Computed values

| Crystal | Symmetry | Theory | Electron band mass [m0] |
|---|---|---|---|
| ordered Sn0.2Ge0.2Si0.6 | C2/m | LDA | 0.23 |